Simulation summary

compound, space group, method, result
monoclinic Rb₄P₂Se₉, C2/c, r2SCAN+rVV10, electron density of states mass 2.9 m_e; effective density of conduction states at 300 K 1.3e+20 per cm³; distance to the next conduction band 0.05 eV; hole mass 5.8 m_e; hole density of states mass 7.4 m_e; effective density of valence states at 300 K 5e+20 per cm³
monoclinic PuPbLi₂S₄, P2/m, r²SCAN, electron density of states mass 8.6 m_e; effective density of conduction states at 300 K 6.3e+20 per cm³; distance to the next conduction band of its spin 0.03 eV; hole mass 1.0 m_e; hole density of states mass 2.5 m_e; effective density of valence states at 300 K 9.8e+19 per cm³
tetragonal KFr₄F₅, I4/m, r²SCAN, electron density of states mass 0.36 m_e; effective density of conduction states at 300 K 5.5e+18 per cm³; distance to the next conduction band 1.88 eV; hole mass 2.5 m_e; hole density of states mass 6.3 m_e; effective density of valence states at 300 K 3.9e+20 per cm³
monoclinic MoCr₂NaF₈, C2/m, r2SCAN+U, electron density of states mass 4.2 m_e; effective density of conduction states at 300 K 2.1e+20 per cm³; distance to the next conduction band of its spin 0.16 eV; hole mass 29 m_e; hole density of states mass 15 m_e; effective density of valence states at 300 K 1.5e+21 per cm³
tetragonal PdCs₂F₄, P4/mmm, r²SCAN, electron density of states mass 5.5 m_e; effective density of conduction states at 300 K 3.2e+20 per cm³; distance to the next conduction band 3.05 eV; hole mass 2.7 m_e; hole density of states mass 9.8 m_e; effective density of valence states at 300 K 7.7e+20 per cm³
SrAu2(SO4)4, C2/m, r²SCAN, electron density of states mass 17 m_e; effective density of conduction states at 300 K 1.7e+21 per cm³; distance to the next conduction band 0.07 eV; hole mass 10 m_e; hole density of states mass 13 m_e; effective density of valence states at 300 K 1.2e+21 per cm³
Sr6Te3Se2S, C2/m, r2SCAN+rVV10, electron density of states mass 0.94 m_e; effective density of conduction states at 300 K 2.3e+19 per cm³; distance to the next conduction band 0.54 eV; hole mass 0.71 m_e; hole density of states mass 1.1 m_e; effective density of valence states at 300 K 2.8e+19 per cm³
Na2FeAlSi4O12, C2, r2SCAN+U, electron density of states mass 38 m_e; effective density of conduction states at 300 K 6e+21 per cm³; distance to the next conduction band of its spin 0.02 eV; hole mass 5.2 m_e; hole density of states mass 8.5 m_e; effective density of valence states at 300 K 6.3e+20 per cm³